Computed values

Calculations on tetragonal PbIr$_{8}$ThSr$_{2}$Ge$_{2}$Si$_{6}$ (P4/mmm, tetragonal) with DFT-r2SCAN yield a density of 11.46 g/cm³, an energy above competing phases of 77 meV/atom, a cohesive energy of 6.04 eV/atom and a states at Fermi level of 0.34 per eV per atom. With DFT-r2SCAN, we obtain for rhombohedral TaCaN$_{2}$ (R$\bar{3}$m, rhombohedral) a density of 8.61 g/cm³, a cohesive energy of 6.34 eV/atom and a states at Fermi level of 0.306 per eV per atom. Calculations on hexagonal Ga$_{2}$Zr (P6$_{3}$/mmc, hexagonal) with DFT-r2SCAN yield a density of 7.51 g/cm³, an energy above competing phases of 85 meV/atom, a cohesive energy of 4.35 eV/atom and a states at Fermi level of 0.21 per eV per atom. With r²SCAN+U, we obtain for hexagonal V$_{2}$RbCsF$_{6}$ (P6$_{3}$/mmc, hexagonal) a density of 4.29 g/cm³ and an energy above competing phases of 41 meV/atom. Calculations on Mn2ZnN (Cmcm) with DFT-r2SCAN yield a density of 6.69 g/cm³, an energy above competing phases of 16 meV/atom, a cohesive energy of 3.57 eV/atom and a states at Fermi level of 0.30 per eV per atom. Calculations on trigonal CuNb$_{3}$C$_{2}$S$_{2}$ (P3m1, trigonal) with DFT-r2SCAN yield a density of 6.63 g/cm³, an energy above competing phases of 51 meV/atom, a cohesive energy of 6.32 eV/atom and a states at Fermi level of 0.29 per eV per atom. Calculations on LuNiGa4 (Cmcm) with DFT-r2SCAN yield a density of 8.71 g/cm³, an energy above competing phases of -2 meV/atom, a cohesive energy of 3.90 eV/atom and a states at Fermi level of 0.27 per eV per atom. Calculations on triclinic Li$_{2}$H$_{4}$TeO$_{6}$ (P1, triclinic) with r²SCAN+D4 yield a density of 3.73 g/cm³ and an energy above competing phases of 18 meV/atom.